First-principles data

Task: estimate the LAK on r2SCAN geometries result for a Zn atom (bonded to 4 O; 2.96 Å from the defect) at an O vacancy holding one H (charge +1; as H on metal; the missing O was bonded to 3 Ga; nearest metals Ga at 1.6 Å, Ga at 2.1 Å, Ga at 2.7 Å, Ga at 2.8 Å and In at 3.3 Å) in amorphous InGaZnO4 quenched at 3 K/ps (remark: such values missed their lab check; a learned potential made the glass; includes a lasting rearrangement of the glass).
Answer: quadrupole coupling C_Q of ⁶⁷Zn 14.0 MHz